Cs₂ReI₂Cl₄ (space group #139) / r²SCAN+rVV10 / antiferromagnetic ordering temperature 42 K / magnetic transition temperature (MFA) 56 K / energy width of the spin-wave spectrum 9.9 meV / spin-wave velocity vsw (maximum) 7.4 km s⁻¹ / minimum magnon velocity v_min 5.8 km s⁻¹
AgScP₂O₇ (space group #14), 300 K / DFT-r2SCAN / 90% thermal conductivity accumulation frequency at 100 nm grain size 479 cm-1
Tb4OsBr4 (space group C2/c) / r²SCAN+rVV10 / electric field gradient (EFG) Vzz at osmium nuclei 18.6 ×10²¹ V/m² / Os quadrupolar asymmetry parameter ηQ 0.02 / Os quadrupolar coupling magnitude 388 MHz / highest pure quadrupole resonance frequency of osmium 194 MHz
MgRu6P4 (space group P-6m2) / DFT-r2SCAN / minimum unscreened plasma energy over polarizations 2.77 eV / lowest plasmon frequency 22.75 eV / width of the hyperbolic region 0.00 eV
Mg3Hg (space group P63/mmc) / DFT-r2SCAN / electric field gradient (EFG) Vzz at mercury nuclei 0.14 ×10²¹ V/m² / Hg quadrupolar asymmetry parameter ηQ 0.00 / Hg quadrupolar coupling magnitude 1.34 MHz / highest pure quadrupole resonance frequency of mercury 0.668 MHz
TiVAu (space group P4/nmm), 197Au Mössbauer spectrum / DFT-r2SCAN / nuclear quadrupole splitting of Au -1.91 mm/s / electric field gradient (EFG) Vzz at gold nuclei -18.0 ×10²¹ V/m² / Au quadrupolar asymmetry parameter ηQ 0.00
BiScO₄ (space group #65), interstitial oxygen (Oᵢ) / r²SCAN with HSE06 band edges / (+2/+1) CTL above the VBM 0.05 eV
NiAu4Zn2 (space group I4/mmm), 197Au Mössbauer spectrum / DFT-r2SCAN / nuclear quadrupole splitting of Au -2.55 mm/s / electric field gradient (EFG) Vzz at gold nuclei -21.2 ×10²¹ V/m² / Au quadrupolar asymmetry parameter ηQ 0.92
Ti₆IrGe₂ (space group #189) / DFT-r2SCAN / electric field gradient (EFG) Vzz at iridium nuclei 47.9 ×10²¹ V/m² / Ir quadrupolar asymmetry parameter ηQ 0.00 / Ir quadrupolar coupling magnitude 945 MHz / highest pure quadrupole resonance frequency of iridium 472 MHz
Ba₂CaC₆O₆N₆ (space group #148), oxygen-on-nitrogen antisite (ON), reservoirs: phases into which the host would decompose / r²SCAN with HSE06 band edges / E_form (EF at midgap) 1.58 eV
Ba₃LaRh₂O₉ (space group #164) / DFT-HSE06 / calculated band gap 0.5 eV
CuHg2AlS4 (space group I-4), Mn on Cu's site, in the growth that favours it most / r²SCAN with HSE06 band edges (remark: further charges may be stable) / charge-state +1 formation energy (EF at the VB maximum) -0.76 eV
La₃Ga₂CrO₉ (space group #164) / r²SCAN + SOC / orbital moment per Cr atom for M ∥ [0.02 0.03 1] -0.022 Bohr magnetons
MgBeSn₂As₄ (space group #82), arsenic vacancy (VAs) / DFT-HSE06 / (+1/0) CTL above the VBM 0.21 eV / donor ionization energy (+1/0) 1.06 eV / acceptor ionization energy (0/-1) 0.52 eV / (0/-1) CTL below the CBM 0.75 eV
SrAuScS₃ (space group #11) / DFT-r2SCAN / Au quadrupolar coupling magnitude 338 MHz / highest pure quadrupole resonance frequency of gold 172 MHz
TiC(100) contact to 1L Bi₂Te₃ / r²SCAN+rVV10 with HSE06 band edges (remark: this method failed a lab check: a barrier's change between two contacts, against spectra) / ΦBn -0.585 eV / ΦBp 1.022 eV